Simulation summary

formula	case	functional	remark	result
CoSi2(001) contact on Si0.5Ge0.5(001) with N at the Ge or Si site of the interface	1.62×10¹⁴ per cm²	DFT-HSE06	another sort of site lies lower; the contact is strongly strained; an idealized interface; the same calculation in r2SCAN failed its lab check	energy relative to the main interface site (in place of Ge, in the interior of Si0.5Ge0.5) 2.82 eV; energy relative to the main interface site (in place of Si, in the third atomic layer of Si0.5Ge0.5) 2.35 eV; energy relative to the main interface site (in place of Si, in the first atomic layer of CoSi2) 0.00 eV; energy relative to the main interface site (in place of Si, in the interior of CoSi2) 4.48 eV
Sc in place of Al or Ga at the interface of Al0.25Ga0.75As on GaAs(001)	1.56×10¹⁴ per cm²	DFT-HSE06	-	energy relative to the main interface site (in place of Ga, in the interior of GaAs) 0.05 eV; energy relative to the main interface site (in place of Ga, in the first atomic layer of GaAs) 0.02 eV; energy relative to the main interface site (in place of Ga, in the second atomic layer of Al0.25Ga0.75As) 0.00 eV; energy relative to the main interface site (in place of Ga, in the interior of Al0.25Ga0.75As) -0.01 eV
Si/Si0.75Ge0.25(001) heterojunction with F incorporated interstitially at the interface	1.66×10¹⁴ per cm²	DFT-r2SCAN	the alloy is an ordered stand-in	energy relative to the main interface site (as an interstitial, in the interior of Si0.75Ge0.25) 0.06 eV; energy relative to the main interface site (as an interstitial, in the interface) 0.00 eV; energy relative to the main interface site (as an interstitial, in the interior of Si) 0.01 eV
interstitial F at the Si0.5Ge0.5/Si(110) interface	1.19×10¹⁴ per cm²	DFT-r2SCAN	the alloy is an ordered stand-in	energy relative to the main interface site (as an interstitial, in the interior of Si) 0.05 eV; energy relative to the main interface site (as an interstitial, in the interface) 0.00 eV; energy relative to the main interface site (as an interstitial, in the interior of Si0.5Ge0.5) -0.01 eV
C49-TiSi2(021)/Si(110):Pt_Ti, interface site	1.19×10¹⁴ per cm²	DFT-HSE06	another sort of site lies lower; a nearly equal site gives another shift; the contact is strongly strained; an idealized interface; the same calculation in r2SCAN failed its lab check	energy relative to the main interface site (in place of Si, in the first atomic layer of Si) -0.43 eV; energy relative to the main interface site (in place of Ti, in the third atomic layer of C49-TiSi2) 0.00 eV; energy relative to the main interface site (in place of Ti, in the interior of C49-TiSi2) 1.84 eV
P in place of Ge at the interface of NiGe(101) on Ge(111)	1.79×10¹⁴ per cm²	DFT-r2SCAN	an idealized interface; this method failed its lab check	energy relative to the main interface site (in place of Ge, in the interior of NiGe) 0.10 eV
sulfur sitting on arsenic or phosphorus sites where the In0.5Ga0.5P layer meets the underlying GaAs(001)	1.56×10¹⁴ per cm²	DFT-r2SCAN	-	energy relative to the main interface site (in place of As, in the interior of GaAs) 0.22 eV; energy relative to the main interface site (in place of As, in the seventh atomic layer of GaAs) 0.22 eV; energy relative to the main interface site (in place of As, in the third atomic layer of GaAs) 0.21 eV; energy relative to the main interface site (in place of As, in the first atomic layer of GaAs) 0.10 eV; energy relative to the main interface site (in place of P, in the second atomic layer of In0.5Ga0.5P) 0.00 eV; energy relative to the main interface site (in place of P, in the interior of In0.5Ga0.5P) -0.02 eV
interfacial H interstitial in the graded model of SiO2 on Si(110)	1.59×10¹⁴ per cm²	DFT-HSE06	another sort of site lies lower; energies inside the oxide are probably several eV too high; an idealized interface; this method failed its lab check	energy relative to the main interface site (as an interstitial, in the interior of Si) 0.81 eV; energy relative to the main interface site (in place of O, in the interface) -0.51 eV; energy relative to the main interface site (as an interstitial, in the interface) 0.00 eV; energy relative to the main interface site (as an interstitial, in the interior of SiO2) 1.33 eV
Si_Al, Si_Ga or Si_In at the In0.5Al0.5P/In0.5Ga0.5P(001) interface	1.55×10¹⁴ per cm²	DFT-HSE06	-	energy relative to the main interface site (in place of In, in the interior of In0.5Ga0.5P) -0.01 eV; energy relative to the main interface site (in place of In, in the fourth atomic layer of In0.5Ga0.5P) 0.00 eV; energy relative to the main interface site (in place of In, in the second atomic layer of In0.5Ga0.5P) -0.01 eV; energy relative to the main interface site (in place of In, in the interior of In0.5Al0.5P) 0.15 eV
SiO2/Si(001) interface with In substituted for Si, modeled with a dimer	1.69×10¹⁴ per cm²	DFT-r2SCAN	a nearly equal site gives another shift; energies inside the insulator are largely the cost of charging the slab; an idealized interface; this method failed its lab check	energy relative to the main interface site (as an interstitial, in the interior of SiO2) 1.02 eV
interfacial phosphorus impurity on silicon lattice sites, NiSi(010) on Si(001)	1.69×10¹⁴ per cm²	DFT-r2SCAN	an idealized interface; this method failed its lab check	energy relative to the main interface site (in place of Si, in the interior of Si) 0.74 eV; energy relative to the main interface site (in place of Si, in the seventh atomic layer of Si) 0.64 eV; energy relative to the main interface site (in place of Si, in the third atomic layer of Si) 0.29 eV; energy relative to the main interface site (in place of Si, in the second atomic layer of Si) 0.18 eV; energy relative to the main interface site (in place of Si, in the first atomic layer of Si) 0.19 eV; energy relative to the main interface site (in place of Si, in the first atomic layer of NiSi) 0.00 eV
Na as an interstitial at the interface of SiO2 on Si(001), model with a dimer	1.69×10¹⁴ per cm²	DFT-r2SCAN	energies inside the insulator are largely the cost of charging the slab; an idealized interface; this method failed its lab check	energy relative to the main interface site (as an interstitial, in the interior of Si) 2.93 eV; energy relative to the main interface site (as an interstitial, in the interface) 0.00 eV; energy relative to the main interface site (as an interstitial, in the interior of SiO2) 1.48 eV
bismuth sitting on germanium or silicon sites where the SiO2 layer meets the underlying Si0.75Ge0.25(001)	1.66×10¹⁴ per cm²	DFT-r2SCAN	energies inside the insulator are largely the cost of charging the slab; an idealized interface; this method failed its lab check	energy relative to the main interface site (in place of Si, in the interior of SiO2) 5.64 eV; energy relative to the main interface site (in place of O, in the interior of SiO2) 0.49 eV
boron sitting on gallium or indium sites where the In0.5Ga0.5P layer meets the underlying GaAs(001)	1.56×10¹⁴ per cm²	DFT-HSE06	-	energy relative to the main interface site (in place of Ga, in the interior of GaAs) 0.09 eV; energy relative to the main interface site (in place of Ga, in the fourth atomic layer of GaAs) 0.01 eV; energy relative to the main interface site (in place of Ga, in the first atomic layer of In0.5Ga0.5P) 0.00 eV; energy relative to the main interface site (in place of Ga, in the interior of In0.5Ga0.5P) 0.08 eV
interfacial bismuth impurity on silicon lattice sites, NiSi(101) on Si(111)	1.95×10¹⁴ per cm²	DFT-r2SCAN	an idealized interface; this method failed its lab check	energy relative to the main interface site (in place of Si, in the interior of Si) 1.02 eV; energy relative to the main interface site (in place of Si, in the sixth atomic layer of Si) 0.94 eV; energy relative to the main interface site (in place of Si, in the third atomic layer of Si) 0.73 eV; energy relative to the main interface site (in place of Si, in the first atomic layer of Si) 0.28 eV; energy relative to the main interface site (in place of Si, in the first atomic layer of NiSi) 0.00 eV; energy relative to the main interface site (in place of Si, in the interior of NiSi) 1.85 eV
B substituting for Ge or Si at the interface between Si0.5Ge0.5 and the Ge(001) substrate	1.55×10¹⁴ per cm²	DFT-HSE06	the alloy is an ordered stand-in	energy relative to the main interface site (in place of Ge, in the interior of Ge) -0.03 eV; energy relative to the main interface site (in place of Ge, in the third atomic layer of Ge) 0.00 eV; energy relative to the main interface site (in place of Ge, in the first atomic layer of Ge) 0.00 eV; energy relative to the main interface site (in place of Si, in the interior of Si0.5Ge0.5) 0.13 eV
H as an interstitial at the interface of Ti5Si3(0001) on Si(111)	1.95×10¹⁴ per cm²	DFT-HSE06	the contact is strongly strained; an idealized interface; the same calculation in r2SCAN failed its lab check	energy relative to the main interface site (as an interstitial, in the interior of Si) 1.80 eV; energy relative to the main interface site (as an interstitial, in the interface) 0.00 eV; energy relative to the main interface site (as an interstitial, in the interior of Ti5Si3) -0.53 eV
Bi_Si at the NiSi2(110)/Si(110) interface	1.59×10¹⁴ per cm²	DFT-HSE06	an idealized interface; the same calculation in r2SCAN failed its lab check	energy relative to the main interface site (in place of Si, in the interior of Si) 0.68 eV; energy relative to the main interface site (in place of Si, in the third atomic layer of Si) 0.40 eV; energy relative to the main interface site (in place of Si, in the second atomic layer of Si) 0.06 eV; energy relative to the main interface site (in place of Si, in the first atomic layer of Si) 0.00 eV; energy relative to the main interface site (in place of Si, in the interior of NiSi2) 1.51 eV
In in place of Ge or Si at the interface of Ge on Si(110)	1.59×10¹⁴ per cm²	DFT-r2SCAN	-	energy relative to the main interface site (in place of Ge, in the second atomic layer of Ge) 0.00 eV; energy relative to the main interface site (in place of Ge, in the interior of Ge) -0.04 eV
interfacial carbon impurity on silicon lattice sites, Er3Si5(0001) on Si(111)	1.3×10¹⁴ per cm²	DFT-r2SCAN	another sort of site lies lower; an idealized interface; this method failed its lab check	energy relative to the main interface site (in place of Si, in the interior of Si) 0.06 eV; energy relative to the main interface site (in place of Si, in the sixth atomic layer of Si) 0.05 eV; energy relative to the main interface site (in place of Si, in the third atomic layer of Si) 0.00 eV; energy relative to the main interface site (in place of Si, in the first atomic layer of Si) 0.57 eV; energy relative to the main interface site (as an interstitial, in the interface) -0.37 eV; energy relative to the main interface site (in place of Si, in the second atomic layer of Er3Si5) 0.56 eV
Mo-for-Ti substitution at the TiSi/Si interface, TiSi(101) ∥ Si(001)	1.69×10¹⁴ per cm²	DFT-HSE06	an idealized interface; the same calculation in r2SCAN failed its lab check	energy relative to the main interface site (in place of Ti, in the second atomic layer of TiSi) 0.00 eV; energy relative to the main interface site (in place of Ti, in the interior of TiSi) 0.17 eV
S substituting for Ge or Si at the Si0.5Ge0.5/Si(110) heterointerface	1.19×10¹⁴ per cm²	DFT-r2SCAN	the alloy is an ordered stand-in	energy relative to the main interface site (as an interstitial, in the interior of Si) 0.15 eV; energy relative to the main interface site (in place of Si, in the interior of Si) 0.07 eV; energy relative to the main interface site (in place of Si, in the fifth atomic layer of Si) 0.07 eV; energy relative to the main interface site (in place of Si, in the third atomic layer of Si) 0.07 eV; energy relative to the main interface site (in place of Si, in the second atomic layer of Si) 0.06 eV; energy relative to the main interface site (in place of Si, in the first atomic layer of Si) 0.11 eV
interstitial H at the Si0.5Ge0.5/Si(111) interface	1.95×10¹⁴ per cm²	DFT-HSE06	the alloy is an ordered stand-in	energy relative to the main interface site (as an interstitial, in the interior of Si) 0.00 eV; energy relative to the main interface site (as an interstitial, in the interface) 0.00 eV; energy relative to the main interface site (as an interstitial, in the interior of Si0.5Ge0.5) 0.01 eV
substitutional Zr on the Mo site at the Mo(110)/4H-SiC(0001) interface	1.22×10¹⁴ per cm²	DFT-HSE06	the contact is strongly strained; an idealized interface; the same calculation in r2SCAN failed its lab check on Si and Ge	energy relative to the main interface site (in place of Mo, in the first atomic layer of Mo) 0.00 eV; energy relative to the main interface site (in place of Mo, in the interior of Mo) 1.21 eV